Simulation summary

Au$_{2}$Ga$_{2}$ScY in #164, (11-20) slab, 4.4 Å film by HISS (remark: doubtful: it includes the strain energy of another functional's geometry) => surface energy σ 1.5 J m⁻²
AuMgY$_{2}$ in #123, (1 1 0) slab, 12.9 Å film by DFT (PBEsol) => surface energy σ 1.1 J m⁻²
AgCu$_{5}$Ni$_{2}$ in #25, (1 1 0) slab, 8.3 Å film by DFT (PBEsol) => surface energy σ 1.6 J m⁻²
RuPtNiAl3 in P4mm, (110) surface, 8.6 Å film by r²SCAN+rVV10 (remark: doubtful: it includes the strain energy of another functional's geometry) => surface energy σ 2.0 J m⁻²
ClIRb in #2, (1 0 0) slab, 13.7 Å film by DFT (PBEsol) => surface energy σ 0.2 J m⁻²
Nb$_{2}$Si$_{2}$Ta in #127, (1 0 0) slab, 10.0 Å film by hybrid DFT (HSE06) (remark: doubtful: it includes the strain energy of another functional's geometry) => surface energy σ 2.7 J m⁻²
Pd$_{2}$SiYb in #62, (0 1 0) slab, 10.3 Å film by optPBE-vdW (remark: doubtful: it includes the strain energy of another functional's geometry) => surface energy σ 1.4 J m⁻²
Au$_{2}$SrZn$_{2}$ in #139, (1 0 0) slab, 6.3 Å film by PBEsol+D3(BJ) (remark: doubtful: it includes the strain energy of another functional's geometry) => surface energy σ 1.4 J m⁻²